Calculated properties

[r²SCAN+U] VPtO4 (P21/m, No. 11): crystal density = 7.74 g/cm³
[DFT-r2SCAN] rutile-type ZrO2 (P42/mnm): crystal density = 5.30 g/cm³, E_hull (compound itself excluded from the hull) = 62 meV per atom, energy of cohesion = 7.47 eV/atom; vs measured: ZrO2 (monoclinic, P21/c): cohesive energy 7.63 eV per atom (atomization enthalpy at 298 K, thermochemical cycle); ZrO2 (phase not stated): density 6.1 g/cm³ (ceramic, approximate value)
[DFT-r2SCAN] Ta2Mg5CaO2N6 (Pm, No. 6): crystal density = 6.24 g/cm³, E_hull (compound itself excluded from the hull) = 131 meV per atom, energy of cohesion = 5.44 eV/atom
[DFT-r2SCAN] CdAg2GeTe4 (I-42m, No. 121): crystal density = 5.86 g/cm³, E_hull (compound itself excluded from the hull) = 1 meV per atom, energy of cohesion = 2.68 eV/atom
[DFT-r2SCAN] ReNb2O3 (P4/mmm, No. 123): crystal density = 9.62 g/cm³, E_hull (compound itself excluded from the hull) = 441 meV per atom, energy of cohesion = 6.55 eV/atom, N(E_F) = 0.41 per eV per atom
[DFT-r2SCAN] ordered Zr0.5Ti0.5N (R-3m, No. 166): crystal density = 6.43 g/cm³, E_hull (compound itself excluded from the hull) = 60 meV per atom, energy of cohesion = 6.88 eV/atom, N(E_F) = 0.39 per eV per atom
[DFT-r2SCAN] HfScTe3 (P3m1, No. 156): crystal density = 6.64 g/cm³, E_hull (compound itself excluded from the hull) = 123 meV per atom, energy of cohesion = 4.50 eV/atom, N(E_F) = 0.40 per eV per atom
[DFT-r2SCAN] LiBaN2 (Amm2): crystal density = 4.45 g/cm³, E_hull (compound itself excluded from the hull) = 195 meV per atom, energy of cohesion = 3.69 eV/atom
[DFT-r2SCAN] VSi2 (Fddd, No. 70): crystal density = 4.74 g/cm³, E_hull (compound itself excluded from the hull) = 25 meV per atom, energy of cohesion = 5.11 eV/atom, N(E_F) = 0.43 per eV per atom; vs measured: VSi2 (C40, P6222): density 4.71 g/cm³ (calculated from X-ray cell)
[DFT-HSE06] MoZr2N4 (Pnma, No. 62): crystal density = 6.95 g/cm³, E_hull (compound itself excluded from the hull) = 158 meV per atom
[r²SCAN+rVV10] Pb3MgS4 (Pm-3m): crystal density = 6.55 g/cm³, E_hull (compound itself excluded from the hull) = 123 meV per atom, energy of cohesion = 3.73 eV/atom
[DFT-r2SCAN] ordered Ba0.5Ca0.5N2 (C2/m, No. 12): crystal density = 4.13 g/cm³, E_hull (compound itself excluded from the hull) = 32 meV per atom, energy of cohesion = 4.51 eV/atom, N(E_F) = 0.06 per eV per atom